Computed values

| formula | space group | method | remark | energy relative to the composition-weighted average of Cd2MnI6 and Cd2MnCl6 in their P-31m forms [meV atom⁻¹] |
|---|---|---|---|---|
| Cd2 Cl1 I5 Mn1 | Cm | optB86b-vdW | doubtful: it includes the strain energy of another functional's geometry | 10.27 |